HSE06 + SOC run on Ag2HgGeO4 in Fmm2 finished: Seebeck coefficient along a at zero doping and T = 600 K = -556 μV/K, Seebeck coefficient along a at zero doping and T = 900 K = -391 μV/K, intrinsic Seebeck coefficient along the b axis at 600 K = -586 μV/K, intrinsic Seebeck coefficient along the b axis at 900 K = -402 μV/K, c-axis Seebeck coefficient αc (undoped, T = 600 K) = -621 μV/K, c-axis Seebeck coefficient αc (undoped, T = 900 K) = -424 μV/K
r2SCAN shifted to the HSE06 gap run on C2LiO6Pb in R-3 finished: computed onset–gap separation (E_onset − E_gap) = 0.31 eV, direct absorption onset at α = 10 μm⁻¹ = 1.21 eV, photovoltaic efficiency limit of a 0.5 μm film from direct optical transitions = 15.0 %
r2SCAN+rVV10 run on P3221 SiO2 (01-11) covered by Pm-3n Mo3Ge (110) (remark: this method failed a lab check: work of separation) finished: work of separation = 2.23 J m-2
r2SCAN + SOC run on Mn5Si in Cmmm finished: MCA constant = 0.041 MJ/m³, magnetic anisotropy energy (MAE) = 0.0041 meV per magnetic atom
r2SCAN + SOC run on Cl6CrMnTl in P312 finished: MCA constant = -0.047 MJ/m³, magnetic anisotropy energy (MAE) = -0.035 meV per magnetic atom
r2SCAN with HSE06 band edges run on O4WZn2 in C2/c, tungsten on the zinc site finished: classical barrier height Eb for radiationless electron capture at defect charge +1 = 0.31 eV, Eem (radiative e⁻ capture, initial charge +1) = 0.75 eV
r2SCAN + SOC run on InO3Ta in C2/m finished: 900 K thermoelectric power (TEP) without doping = -504 μV/K
r2SCAN with HSE06 band edges run on Hf3TiO8 in I-42m, Ti on Hf's site, site 4d at 0 0.5 0.25 (remark: further charges may be stable) finished: E_ZPL (hole capture, initial charge -1) = 4.23 eV, classical barrier ΔEb for non-radiative hole capture in the -1 charge state = 2.94 eV, photoluminescence peak energy for radiative recombination of a valence-band hole with the defect in charge state -1 = 3.30 eV
r2SCAN with HSE06 band edges run on Bi3Ga5O12 in Ia-3d, V on Ga's site, site 24d at 0.38 0 0.25 (remark: further charges may be stable) finished: classical barrier ΔEb for non-radiative hole capture in the +1 charge state = 0.52 eV
r2SCAN + SOC run on AgNi6S8 in R-3 finished: nickel orbital moment m_orb for S ∥ a = 0.019 μ_B
r²SCAN run on Cu2AuAsSe4 in I-42m, 197Au Mössbauer spectrum finished: nuclear quadrupole splitting of Au = 0.86 mm/s, main component Vzz of the EFG tensor at Au = 8.12 ×10²¹ V/m², ηQ(Au) = 0.00
r2SCAN+rVV10 run on AuCuTe2 in I-42d, Mössbauer signal from 197Au nuclei finished: nuclear quadrupole splitting of Au = 0.50 mm/s, main component Vzz of the EFG tensor at Au = 4.74 ×10²¹ V/m², ηQ(Au) = 0.00
HSE06 run on Cl14Co3Rb6 in P1 finished: computed bandgap = 1.16 eV
r²SCAN run on HLiO3Se in P212121, at 300 K finished: lattice thermal conductivity κL = 1.8 W m-1 K-1, phonon thermal conductivity of the isotopically pure crystal = 1.8 W m-1 K-1, lattice thermal conductivity at a grain size of 100 nm = 1.5 W m-1 K-1, lattice contribution to the thermal diffusivity = 0.81 mm²/s, heat-capacity-weighted anharmonic linewidth-to-frequency ratio in percent = 2.9
r²SCAN run on a-Ti59Zn41 (remark: a learned potential made the glass) finished: elastic modulus (E) = 91.060 GPa
r2SCAN+rVV10 and r2SCAN run on Bi3InS6 in Cmc21 finished: effective mass of the electron polaron = 0.87 m_0
r2SCAN+rVV10 and r2SCAN run on AgSe3SrY in Cmcm finished: m_pol (holes) = 1.0 m_0
r2SCAN + SOC run on Fe3Ge2Sr in P63/mmc finished: MCA constant = 0.13 MJ/m³, magnetic anisotropy energy (MAE) = 0.029 meV per magnetic atom
r²SCAN run on Li2PO2N in Cmc21 finished: upper bound on the polarization switching barrier = 224 meV/atom, upper bound on the polar well depth = 224 meV/atom, upper limit on the intrinsic ferroelectric switching field Esw = 72.0 MV/cm, E_nonpolar − E_polar = 224 meV/atom
r2SCAN shifted to the HSE06 gap run on Cu2Li2S4U in C2/m finished: α at 589 nm (direct transitions only) = 10 per μm, photovoltaic efficiency limit of a 0.5 μm film from direct optical transitions = 24.5 %
r2SCAN+rVV10 run on F2O6S2Zn in P-3, at 300 K finished: median phonon group velocity (heat-carrying modes, κ_max direction) = 1.9 km s⁻¹, median τph (heat carriers, highest-κ direction) = 3.6 ps
r²SCAN run on Ge2Mn in C2/m finished: universal elastic anisotropy (AU) = 3.1
r²SCAN run on Na2Ag3OsO6 in C2/m, 189Os Mössbauer spectrum finished: Os quadrupole coupling constant = -20.55 mm/s, main component Vzz of the EFG tensor at Os = -28.9 ×10²¹ V/m², ηQ(Os) = 0.17
r2SCAN+rVV10 run on F-43m BeSe (110) covered by P2/c Lu2WO6 (100) finished: work of separation = 0.98 J m-2, interface dipole potential = -2.04 eV